Calculated properties

With PBEsol, we obtain for tin silicide (SnSi₂) (Imma) a lattice parameter a of 3.579 Å, a lattice constant b of 5.381 Å, a c of 12.17 Å, a ρ of 4.957 g/cc, an avg. NN distance rNN of 2.564 Å and a d_min(Sn–any atom) of 2.724 Å.
Calculations on Lu6In2O (Fm-3m) with r2SCAN yield a lattice parameter a of 9.410 Å, a ρ of 10.32 g/cc, an avg. NN distance rNN of 2.565 Å, a shortest In nearest-neighbour distance of 3.327 Å and a longest In bond length in the first coordination shell of 3.327 Å.